First-principles data

crystal	space group	system	method	remark	highest-frequency Γ mode without LO–TO splitting [cm^-1]
rhombohedral RbCeS$_{2}$ (rubidium cerium sulfide)	R$\bar{3}$m	-1.2% [1$\bar{1}$00] uniaxial strain	GGA-PBEsol	without LO-TO splitting	245
tetragonal ordered Mg$_{0.4}$Hg$_{0.6}$O	I4/mmm	-	GGA-PBEsol	without LO-TO splitting	456
hexagonal ScTi$_{5}$ intermetallic	P$\bar{6}$2m	-	GGA-PBEsol	without LO-TO splitting	276
beta-MoB	Cmcm	+3.6% biaxial strain in the (100) plane	MACE-MPA-0 (machine-learned potential)	without LO-TO splitting	575